Simulation summary

Task: estimate the RPBE//rev-vdW-DF2 result for CC(O)O(a) → CO₂(a) + C(a) on the ruthenium (10-15) surface.
Answer: forward activation barrier from the adsorbed reactant 0.98 eV

Q: What does r²SCAN+rVV10//rev-vdW-DF2 give for SiHBr2 adsorbed on Sc/Si-terminated ScSi(010) (axes c < a < b) (remark: the same calculation in rev-vdW-DF2 missed its lab check; the program warned about an electronic state; an adsorbate has partly split; some starts fell apart, so it may be short-lived)?
A: The formation energy taking HBr(g), SiH₄(g) and H₂(g) as reference states is -3.72 eV.

Q: What does binary-encounter-Bethe (BEB) theory on Hartree-Fock orbitals with an ωB97M-V threshold give for gaseous In(SiH3)3 (name: tris(silyl)indium) (remark: not checked against measurements)?
A: The total ionization cross section at an incident electron energy of 70 eV is 17.7 Å², the total ionization cross section at an incident electron energy of 100 eV is 16.4 Å², the total ionization cross section at an incident electron energy of 200 eV is 12.3 Å², the total ionization cross section at an incident electron energy of 500 eV is 7.02 Å² and the total ionization cross section at an incident electron energy of 1000 eV is 4.22 Å².

Q: What does LAK on r²SCAN geometries give for an In atom (bonded to 5 O; 2.97 Å from the defect) at interstitial H (charge -1; as H on metal; nearest metals Zn at 1.6 Å, Zn at 1.7 Å, In at 3.0 Å, Zn at 3.3 Å and In at 3.4 Å) in a-InZnO (In:Zn = 2:1) (remark: such values missed their lab check, which had only other elements; a learned potential made the glass; usually not the lowest form at this charge)?
A: The ¹¹⁵In quadrupolar coupling constant C_Q is -232 MHz.

Q: What does r²SCAN+rVV10 give for the band of the O-H stretch of hydrogen-bonded OH bonded to Hf and Si (one mode per cell) at the reacting site before the step O-HfCl3* + H2O → O-HfCl2(OH)* + HCl (earlier: HfCl4 binds at O-H and loses Cl as HCl) on hydroxylated α-cristobalite SiO₂(101) (single silanols, 4.9 OH/nm²) (1.6 nm² cell) (remark: such values missed their lab check in r2SCAN+rVV10; rough for a hydrogen-bonded group)?
A: The 0→1 transition wavenumber (Morse oscillator estimate) is 3326 cm-1.

Task: estimate the PBEsol result for cluster of 3 Sn atoms on Cu(100) (lowest form found, unreacted with the surface) (remark: the same calculation in r2SCAN+rVV10 missed its lab check).
Answer: −E_form per atom of the adsorbed cluster, relative to isolated adatoms (positive = stable) 0.13 eV and energy to remove one atom from the cluster as an isolated adatom 0.25 eV

Q: What does RPBE at r²SCAN's lattice give for C on Si's site next to Hf on Si's site in β-Si3N4 in P63/m (charge -3, C1 symmetry, local vibrational mode: the highest of 2 found about its light atoms, mainly a stretch of N-C) (remark: the defect has a further local mode, which wasn't calculated)?
A: The mode frequency (harmonic) is 1251 cm-1.

Task: estimate the HSE06-D3(BJ)//r²SCAN+rVV10 result for the ligand transfer F* + Al(CH3)3 → CH3* + AlF(CH3)2, which hands CH3 to a top Ga atom (originally bonded to 3 F and 2 O; already with 1 CH3 in place of as many F) on fluorinated β-Ga₂O₃(010), θ(F) = 11.6 nm⁻² (1.37 nm² cell) (remark: not checked against measurements; the surface is metastable, as it has a lower form).
Answer: net reaction energy including product desorption, relative to the separated reactants 0.41 eV and ΔE_rxn (separated reactants → separated products, lowest-energy surface configuration found) 0.19 eV